* half-monolayer (2×1) phase of O in triply coordinated sites on Mo(110), C atom (bonded to 3 H and C) of intact adsorbed BuNH2, adsorbed at a surface density of 0.89 × 10¹⁴ per cm²: r2SCAN ΔSCF on r2SCAN+rVV10 geometries (remark: not checked against measurements; the hole is probably overscreened in this small cell) core-level C 1s binding-energy shift (relative to C bonded to 3 H and C in gaseous BuNH2, after adding the adsorbate-free surface's work function) -0.71 eV, final-state (screening) part of the C 1s shift (relative to C bonded to 3 H and C in gaseous BuNH2, after adding the adsorbate-free surface's work function) -1.65 eV
* aluminum- and scandium-doped Pca2_1 HfO₂ with the two dopants on 6.25% and 6.25% of the cation sites respectively and 3.12% of the O sites vacant for charge compensation, relaxed lattice parameters and positions (zero stress), one Hf₂₈Al₂Sc₂O₆₂ SQS, no configurational averaging: DFT (r2SCAN) ⟨ε^S⟩, static relative permittivity 31.9, static relative permittivity εr along the long axis a at constant strain 19.9, static relative permittivity εr along the b axis at constant strain 28.2, ε33^S (static, polar axis c) 47.7
* neutral Fe atom interacting with a neutral Pt atom in vacuum, lowest-energy spin-unrestricted solution found: scalar-relativistic r2SCAN S² expectation value at an internuclear distance of 0.3 Å 0.00, S² expectation value at an internuclear distance of 0.35 Å 0.00, S² expectation value at an internuclear distance of 0.4 Å 0.00, S² expectation value at an internuclear distance of 0.45 Å 0.00, S² expectation value at an internuclear distance of 0.5 Å 2.01, S² expectation value at an internuclear distance of 0.6 Å 2.62
* the gas-phase dissociative electron attachment e⁻ + GeH(CF3) → Ge(CF3)⁻ + H: ωB97M-V//ωB97X-D3(BJ) (remark: not checked against measurements) 0 K thermochemical threshold energy 1.22 eV
* hexagonal AlN (P6₃mc), B4 structure, compression ∥ [0001], uniaxial stress state: DFT (r2SCAN) relative volume change at 0.8% compressive strain -0.5 %, relative volume change at 2% compressive strain -1.2 %, relative volume change at 4% compressive strain -2.3 %, relative volume change at 6% compressive strain -3.2 %, relative volume change at 8% compressive strain -4.0 %, relative volume change at 8.6% compressive strain -4.3 %
* gaseous FeI2(CO), name: carbonyldiiodoiron: binary-encounter-Bethe (BEB) theory on Hartree-Fock orbitals with an ωB97M-V threshold (remark: not checked against measurements; its ionization threshold is unsure; Hartree-Fock's electronic state may differ from DFT's) total ionisation cross section σ_ion for 10 eV electrons 0.177 Å², total ionisation cross section σ_ion for 12 eV electrons 1.88 Å², total ionisation cross section σ_ion for 15 eV electrons 4.82 Å², total ionisation cross section σ_ion for 20 eV electrons 8.39 Å², total ionisation cross section σ_ion for 30 eV electrons 12.7 Å², total ionisation cross section σ_ion for 50 eV electrons 15.5 Å²
* InEt3 adsorbed on bare wurtzite ZnO(10-10), coverage 0.75 per nm², reacted: split into InC4H10 (on O) and C2H5 (on Zn), 1 In-C bond opened: HSE06-D3//r2SCAN+rVV10 (remark: not checked against measurements; other products may be lower) reactive chemisorption energy, gas-phase reference (negative = exothermic) -2.37 eV
* the aqueous conversion of [GaCl3(H2O)] (tetrahedral, singlet) to [GaCl3(H2O)3] (octahedral, singlet), balanced by liquid water: ωB97M-V/SMD//B3LYP-D4 with no outer waters (remark: not checked against measurements) standard Gibbs energy change (ΔG°, 25 °C) 21.6 kJ mol⁻¹
* gaseous TeBr, name: tellurium monobromide: binary-encounter-Bethe (BEB) theory on Hartree-Fock orbitals with an ωB97M-V threshold (remark: not checked against measurements) total ionisation cross section σ_ion for 10 eV electrons 0.343 Å², total ionisation cross section σ_ion for 12 eV electrons 1.09 Å², total ionisation cross section σ_ion for 15 eV electrons 2.85 Å², total ionisation cross section σ_ion for 20 eV electrons 5.22 Å², total ionisation cross section σ_ion for 30 eV electrons 7.82 Å², total ionisation cross section σ_ion for 50 eV electrons 9.24 Å²
* (001)Si/Si₄O₅N₂ structure, mean line of the regular Si atoms inside the amorphous Si4O5N2 in a stack: PBEsol on HSE06 geometries (remark: one small model of the interface; the frozen core made Si's shifts 12% too large in test molecules) spread (standard deviation) of initial-state 2p core-level shifts among silicon atoms 0.24 eV
* Si, interstitial rhenium (Reᵢ), lowest-energy configuration for each charge state: hybrid DFT (HSE06) (remark: a charge isn't stable at this strain) ΔE_form (-2% biaxial strain, (001) plane, q = -1, EF at VBM) -145 meV, ΔE_form (+2% biaxial strain, (001) plane, q = -1, EF at VBM) -165 meV
* Ag at an Ti site in a-TiSi, mean across local environments, one per site: PBEsol on r2SCAN geometries (remark: not checked against measurements; a learned potential made the glass; some hops differ from the host atom's; only 2 sites gave a value; sites were chosen for an easy hop of the host's atom) Q − Q_self for the vacancy hop, with Ti as the self-diffusing atom (barrier difference less binding) -0.60 eV
* vacuum-separated ZrO₂ (101) slab containing 6 cation planes and constructed from the tetragonal structure (space group P42/nmc), indexed to lattice parameters 3.6, 3.6 and 5.2 Å, clean slab, each 45 Å² surface cell containing 1 O vacancy and 2 Gd on second-cation-layer Zr sites: r2SCAN on r2SCAN+rVV10 geometries (remark: the same calculation in r2SCAN+rVV10 missed its lab check; the doped film is only metastable with the dopants in the middle) seg. energy w.r.t. mid-slab (favorable if negative) -0.437 eV per Gd
* acidic Si–O hydrolysis (cluster: Si(OSiH₃)(OH)F-OSiH₃, model for: SiO₂, etchant: aq. H₃O⁺), 3 added explicit waters, c(etchant) = 1 mol/L, along the associative path: ωB97M-V/SMD//B3LYP-D4 (remark: this method missed its lab check; the change with temperature is unreliable; probably too high, as the hydronium must stay beside the bond) effective activation Gibbs energy at 80 °C (maximum rise above the lowest preceding minimum, reactants included) 95.9 kJ mol⁻¹, log10(k_Eyring/s⁻¹) per bond at 80 °C with 1 mol/L etchant -1.3, effective activation Gibbs energy at 160 °C (maximum rise above the lowest preceding minimum, reactants included) 114.3 kJ mol⁻¹, log10(k_Eyring/s⁻¹) per bond at 160 °C with 1 mol/L etchant -0.8
* non-crystalline InGaZnO₄ formed by cooling at 270 kelvin per picosecond, Ga atom (bonded to 4 O; 2.92 Å from the defect) at an O vacancy (charge 0; the missing O was bonded to 2 In and 1 Ga; nearest metals In at 1.0 Å, In at 2.2 Å, Ga at 2.9 Å, Ga at 3.4 Å and Zn at 3.7 Å): DFT (r2SCAN) (remark: such values missed their lab check; a learned potential made the glass; the structure isn't a minimum in HSE06) gallium-71 quadrupolar coupling C_Q 27.4 MHz, electric-field-gradient (EFG) asymmetry η 0.52
* SiH₂I₂* → SiHI₂* + H* on the Ni/Si-terminated NiSi(010) surface (lattice parameters b < a < c): harmonic transition-state theory on optB88-vdW//rev-vdW-DF2 (remark: the same calculation in rev-vdW-DF2 missed its lab check on barriers; a bond is so stretched that an adsorbate may be little more than its pieces) base-10 logarithm of the per-site reverse rate constant in s⁻¹ at 300 °C and unit coverages 6.1
* cyclic adsorbate cyclo[C(CHC)CCHCHCH] on a Rh(211) slab: optB88-vdW//rev-vdW-DF2 (remark: the same calculation in rev-vdW-DF2 missed its lab check) formation energy referenced to gas-phase CH₄ and H₂ 6.82 eV
* hexagonal SiC (P6₃mc), In_Si at a single Shockley stacking fault (1SSF) of type (3,1) on (0001), 4H, Zhdanov sequence towards the Si face, q = -1: PBEsol on rescaled r2SCAN geometries (VASP) (remark: not checked against measurements; uncertain by about 0.005 eV from the potential step across the fault) segregation energy (on the site nearest the fault plane, negative if bound, from the bulk's hexagonal site, from the side of the polar fault on which the guest's energy is lower) 0.023 eV, segregation energy (on the lowest site near the fault, negative if bound, from the bulk's hexagonal site, from the side of the polar fault on which the guest's energy is lower) -0.067 eV
* amorphous SiO₂ surface bearing 4.1 OH groups per nm², MoO2Cl2 adsorbed on a full inhibitor layer of 1,2,4-triazole (bound by triazole + OH* → C2H2N3* + H2O; 3.4 per nm²), less one molecule per cell,, cell footprint 1.45 nm²: HSE06-D3(BJ)//r2SCAN+rVV10 (remark: not checked against measurements; one patch of a glass that a learned potential made; the slab has a lower form) E_ads of the molecule (negative = bound) -1.10 eV
* Cl⁺ fragment ion production via e⁻ + TiCl₃(OSiH₃) → TiCl₂(OSiH₃) + Cl⁺ + 2e⁻ in the gas phase: ωB97M-V//ωB97X-D3(BJ) (remark: not checked against measurements) 0 K thermochemical threshold energy 16.75 eV
* gaseous BCl3(AsH3)⁺, doublet, in loosely held pieces, cation of: (arsine)trichloroboron: ωB97X-D3(BJ) (remark: DFT may falsely share the charge between the ion's pieces) net atomic charge of boron in the Hirshfeld scheme 0.19 e, lowest net atomic charge on Cl from Hirshfeld population analysis 0.02 e, highest net charge on an individual chlorine atom from Hirshfeld population analysis 0.06 e, Hirshfeld spin density on B 0.01, lowest Hirshfeld spin population (Nα − Nβ) on one Cl atom 0.01, highest Hirshfeld-partitioned spin population at a single Cl center 0.17
* O-vacancy defect near the interface of an amorphous Al₂O₃ film on amorphous InGaZnO₄, depth in a-InGaZnO₄ = 6.4 Å, relative to interface 1: DFT (r2SCAN) (remark: one site in one model; shallow levels aren't counted; the defect moves or rebonds away from this site; a lower structure may be missing) stable charge state across the a-InGaZnO₄ band gap 2 e
* gaseous c-C5F10, name: decafluorocyclopentane: binary-encounter-Bethe (BEB) theory on Hartree-Fock orbitals with an ωB97M-V threshold (remark: not checked against measurements; its ionization threshold is unsure) Maxwell-averaged electron ionisation rate coefficient ⟨σv⟩ at Te = 2 eV 2.9e-17 m³/s, Maxwell-averaged electron ionisation rate coefficient ⟨σv⟩ at Te = 3 eV 4.2e-16 m³/s, Maxwell-averaged electron ionisation rate coefficient ⟨σv⟩ at Te = 5 eV 5e-15 m³/s, Maxwell-averaged electron ionisation rate coefficient ⟨σv⟩ at Te = 10 eV 4.8e-14 m³/s
* H₃PO₄-induced splitting of SiF₃-OSi(OSiH₃)₃ (SiO₂ model cluster) at its Si–O bond under aqueous conditions, 1 M etchant, 3 more waters treated explicitly, associative channel, distinct from the lowest-lying path found: ωB97M-V/C-PCM//B3LYP-D4 (remark: this method missed its lab check) effective activation Gibbs energy at 25 °C (maximum rise above the lowest preceding minimum, reactants included) 61.3 kJ mol⁻¹